Computed values

At the MS-B86bl level, LuO in P63/mmc, No. 194 (fixed ScO cell) (remark: doubtful) shows a mean Fermi velocity of 4.253 10⁵ m/s.
According to OFR2, WMoRh2 in Cmmm (remark: doubtful) has a mean Fermi velocity of 6.199 10⁵ m/s.
According to WC, Pd2AgSn in P4/mmm (remark: doubtful) has a mean Fermi velocity of 6.654 10⁵ m/s.
According to r²SCAN+SOC, WRu3 in P4/mmm, No. 123 (remark: doubtful) has a mean Fermi velocity of 4.643 10⁵ m/s.